DFT results

Compound; Case; Theory; Remark; e33 [C m⁻²]; e31 [C m⁻²]; e15 [C m⁻²]; Effective thin-film piezoelectric coefficient e31,f [C m⁻²]
wurtzite Al₀.₇₅Sc₀.₂₅N:O with 6.25% anion-site substitution and 2.08% of cation sites vacant for charge compensation; (0001) film at +1% biaxial strain, one quasi-random Al35Sc12N45O3 cell, single domain; GGA-PBEsol; not checked against measurements; 2.43; -0.64; -0.21; -2.05
wurtzite Al0.75Sc0.25N with La on 16.7% of the cation sites; stress-free, one quasi-random Al28Sc12La8N48 cell, single domain; r²SCAN; not checked against measurements; 1.93; -0.63; -0.53; -1.64